First-principles data

PBEsol run on ordered In0.5Al1.5O3 [R3] finished: a-axis length = 4.963 Å, cell parameter along the c axis = 13.32 Å, density = 5.117 g/cm^3, average nearest-neighbor distance = 1.898 Å